DFT results

gaseous RuF3(OH), name: trifluoro(hydroxo)ruthenium by PBE0-D3(BJ)//ωB97X-D3(BJ) (remark: not checked against measurements) → anion vertical detachment energy 3.95 eV
gaseous BH3(OH2), name: aquatrihydridoboron by B2GP-PLYP-D3(BJ)//ωB97X-D3(BJ) (remark: not checked against measurements; the ion is at best metastable) → anion vertical detachment energy (the anion is in loosely held pieces) 0.47 eV
gaseous HfCp2, name: bis(cyclopentadienyl)hafnium by ωB97M-V//ωB97X-D3(BJ) (remark: not checked against measurements; more diffuse functions might bind the anion more) → anion vertical detachment energy 0.07 eV
gaseous GaH3(thf), name: trihydrido(tetrahydrofuran)gallium by r²SCAN-D4//ωB97X-D3(BJ) (remark: not checked against measurements; the ion is at best metastable) → anion vertical detachment energy (the anion is in loosely held pieces) 1.36 eV
gaseous Co(tmeda), name: (tetramethylethylenediamine)cobalt by PBE0-D3(BJ)//ωB97X-D3(BJ) (remark: not checked against measurements) → anion vertical detachment energy (the anion is in loosely held pieces) 0.85 eV
gaseous CH2ClBr, name: bromochloromethane by B2GP-PLYP-D3(BJ)//ωB97X-D3(BJ) (remark: not checked against measurements; not a one-electron transition, so may not be a spectrum's first strong band) → anion vertical detachment energy (the anion is in loosely held pieces) 3.59 eV
gaseous Mn(CO), name: carbonylmanganese by B2GP-PLYP-D3(BJ)//ωB97X-D3(BJ) (remark: not checked against measurements; spin-contaminated) → anion vertical detachment energy 1.04 eV
gaseous GeH2(C2H4), name: (ethylene)dihydridogermanium by CCSD(T)//ωB97X-D3(BJ) (remark: not checked against measurements; spin-contaminated) → anion vertical detachment energy (the anion is rearranged) 1.17 eV
gaseous OsMe4, name: tetramethylosmium by ωB97M-V//ωB97X-D3(BJ) (remark: not checked against measurements; spin-contaminated) → anion vertical detachment energy 1.38 eV
gaseous GaMe3(OMe2), name: (dimethyl ether)trimethylgallium by r²SCAN-D4//ωB97X-D3(BJ) (remark: not checked against measurements; the ion is at best metastable) → anion vertical detachment energy (the anion is in loosely held pieces) 0.83 eV
gaseous HN3, name: hydrazoic acid by CCSD(T)//ωB97X-D3(BJ) (remark: not checked against measurements; the ion is at best metastable) → anion vertical detachment energy 1.06 eV
gaseous Pt(MeCp)Me, name: methyl(methylcyclopentadienyl)platinum by PBE0-D3(BJ)//ωB97X-D3(BJ) (remark: not checked against measurements; lacks the spin-orbit correction) → anion vertical detachment energy (the anion is rearranged) 2.18 eV